rev-vdW-DF2 gives substitutional Rh at the Nb site 4.1 Å below the Si-terminated NbSi2(10-12) surface (remark: this method missed its lab check on pure metals) a substitution energy E_sub (Rh on the Nb site, elemental solid reference states) of 0.89 eV.